{"formula": "sublimation Ga2(C11H23NO3)2(Me)2(s) → Ga2(C11H23NO3)2(Me)2(g) (C11H23NO3 has SMILES COCCN(CC(C)(C)[O-])CC(C)(C)[O-])", "case": "hypothetical molecular crystal isostructural with the Al analogue, space group P-1, 1 f.u. per primitive cell", "xc": "PBE0-D4//rev-vdW-DF2", "remark": "the same calculation in rev-vdW-DF2 missed its lab check on differences between like compounds", "electronic sublimation energy (no vibrational corrections) [kJ/mol]": 164.8, "Δ_subH at 298 K [kJ/mol]": 157.9, "D4 dispersion correction to the static sublimation energy [kJ/mol]": 185.2}
{"formula": "solid Ga(C5H15N2Si)3 (C5H15N2Si has SMILES CN(C)[N-][Si](C)(C)C)", "case": "molecular crystal, sp. gr. P-1, Z(primitive) = 4, assumed isotypic with the In analogue", "xc": "r2SCAN+rVV10//rev-vdW-DF2", "remark": "the same calculation in rev-vdW-DF2 missed its lab check on differences between like compounds", "electronic sublimation energy (no vibrational corrections) [kJ/mol]": 132.4, "subl. enthalpy (298 K, ΔE_static − 2RT approximation) [kJ/mol]": 127.4}
{"formula": "vaporization of solid BeCl2 according to 2 BeCl2(s) → Be2Cl4(g)", "case": "framework structure with I41/acd symmetry and 16 formula units per primitive cell", "xc": "rev-vdW-DF2", "remark": "this method missed its lab check on differences between like compounds; this functional's sublimation energies depend on the pseudopotentials", "electronic sublimation energy (no vibrational corrections) [kJ/mol]": 168.2, "Δ_subH at 298 K [kJ/mol]": 164.3}